DFT results

With LC-ωPBE, we obtain for NaPbIrH6 [No. 216] a volume per atom of 11.3 Å³/atom.